Computed values

* IrNaS2 [No. 160]: BLYP hole effective mass mh* harmonically averaged over directions 1.089 mₑ